First-principles data

SrFe3O(PO4)3 in P21/m, (001) surface, ending in O over O and 2 O and, on the other side, ending in O over O and P by r2SCAN+U -> γ_avg 0.79 J/m2, offset of occupied surface levels above the VB edge 0.74 eV, average tensile surface stress (τ_11 + τ_22)/2 2.6 N/m
PrAs in Fm-3m, (110) surface, ending in PrAs over PrAs by r2SCAN+rVV10 -> outward shift δz of outer Pr atoms with respect to mid-slab -0.17 Å, outward shift δz of outer As atoms with respect to mid-slab 0.02 Å
β-ZnP2 in P21/c, P vacancy, site 4e at 0.38 0.57 0.72 by DD-RSH-CAM (remark: further charges may be stable) -> zero-phonon line (ZPL) for electron capture at q = +1 0.89 eV, relaxation energy for electron capture in charge state +1 0.14 eV, average phonon energy ⟨ħω⟩ for electron trapping at a defect of charge +1 38 meV, Huang–Rhys factor (lower bound) for electron capture in the +1 charge state 3.8, classical CC-diagram barrier to nonradiative electron trapping by a defect of charge +1 0.97 eV, PL peak position for radiative electron capture by the +1 charge state 0.75 eV
tetragonal GeTe2(001) surface in I-42d, terminated by 2 Te over Ge, from the bulk band edges by hybrid DFT (HSE06) -> ionization potential (IP) 5.3 eV
monoclinic Ba2BiGaP(10-1) surface in P2_1/m, terminated by Bi over Ba by r2SCAN+rVV10 -> γ_surf 0.5 J/m2
monoclinic LaO4V in P2_1/c, Si(V) defect by hybrid DFT (HSE06) (remark: further charges may be stable) -> acceptor level (0/-1) above E_v 1.02 eV, acceptor level (0/-1) below E_c 4.13 eV
MgIn2Se2S2 in R-3m, (0001) surface, ending in Se over In by r2SCAN+rVV10 -> outward shift δz of outer Se atoms with respect to mid-slab 0.00 Å
monoclinic CoSi3Y3(010) surface in C2/m, terminated by CoSi3Y3 over CoSi3Y3 by DFT (r2SCAN) -> average surface stress (f_xx + f_yy)/2 (positive in tension) 1.4 N/m
cubic O3Y2, F(O) defect by hybrid DFT (HSE06) -> transition level (+1/-1) above E_v 5.08 eV, transition level (+1/-1) below E_c 0.57 eV
ZnTe in F-43m, neutral Zn vacancy, Zn-rich by r2SCAN+rVV10 -> energy of formation 2.5 eV
triclinic CuEu2O14S2Te2(011) surface in P-1, terminated by a half-occupied layer of O over O, a half-occupied layer of S, O, a half-occupied layer of O and Eu by DFT (r2SCAN) -> average surface stress (f_xx + f_yy)/2 (positive in tension) 0.2 N/m
monoclinic MnO8Pd2Zn2(100) surface in C2/m, terminated by Zn over 4 O, from the bulk band edges by hybrid DFT (HSE06) -> ionization potential (IP) 7.8 eV
alpha-AlBO4Pb(101) surface, terminated by O over B, Pb, 2 O, Pb and O, from the bulk band edges by hybrid DFT (HSE06) -> ionization potential (IP) 7.2 eV
triclinic C18H32MnN2O8P2(111) surface in P-1, terminated by a half-occupied layer of H over H by r2SCAN+rVV10 -> γ_surf 0.2 J/m2
GaP0.378Sb0.622 in F-43m, random alloy by r2SCAN+rVV10 -> enthalpy of mixing 50.8 meV/atom, solid-solution interaction parameter W 0.432 eV per shared site, ρ_calc 5.22 g/cm³, excess volume relative to Vegard's law -0.3 %
wurtzite AlN in P63mc, B on Al's site next to Be on Al's site by hybrid DFT (HSE06) (remark: the host may rearrange around B_Al–Be_Al(+1)) -> binding energy of the complex (p-type limit, E_F = E_v, positive means attraction) 0.22 eV